Computed values

compound; case; method; remark; log10 of the equilibrium site occupancy (fraction of sites) by the intact molecule at 250 °C, neglecting reactions
amorphous SiO2 surface bearing 4.1 OH groups per nm²; CF3C2H4SH adsorbed, 1.45 nm² periodic slab, gas held at 10 Pa; transition-state theory on HSE06-D3(BJ)//r²SCAN+rVV10; "not checked against measurements; one patch of a glass that a learned potential made; the slab has a lower form"; -6.8